Simulation summary

When the reactant adduct in the vapor-phase ligand-exchange step In(CH<sub>3</sub>)Cl<sub>2</sub> + Al(CH<sub>3</sub>)<sub>3</sub> → In(CH<sub>3</sub>)<sub>2</sub>Cl + Al(CH<sub>3</sub>)<sub>2</sub>Cl (total electron spin 0) is calculated with PBE0-D3(BJ)//ωB97X-D3(BJ) (remark: not checked against measurements), the enthalpy at 298 K relative to the separated reactants is -36.8 kJ/mol.
When the product complex of the gas-phase silylation Cu(iPr-amd) + SiH2Cl2 → Cu(SiHCl2) + HiPr-amd (singlet; HiPr-amd: N,N'-diisopropylacetamidine, iPr-amd: N,N'-diisopropylacetamidinate) is calculated with PBE0-D3(BJ)//ωB97X-D3(BJ) (remark: not checked against measurements), the enthalpy at 298 K relative to the separated reactants is -201.2 kJ/mol.
We ran PBE0-D3(BJ)//ωB97X-D3(BJ) on the entrance complex for the Zn(C<sub>2</sub>H<sub>4</sub>)(C<sub>2</sub>H<sub>5</sub>) + CH<sub>4</sub> abstraction channel of the gas-phase Zn(C<sub>2</sub>H<sub>5</sub>)<sub>2</sub> + CH<sub>3</sub> reaction (multiplicity: doublet) (remark: not checked against measurements) and found that its enthalpy at 298 K relative to the separated reactants is -14.4 kJ/mol.
We ran PBE0-D3(BJ)//ωB97X-D3(BJ) (ωB97X-V for some structures) on the reactant complex of the gas-phase abstraction Co(Me-amd)2 + OH → Co(CH3NC(CH3)NCH2)(Me-amd) + H2O (triplet; Me-amd: N,N'-dimethylacetamidinate) (remark: not checked against measurements) and found that its enthalpy at 298 K relative to the separated reactants is -180.5 kJ/mol.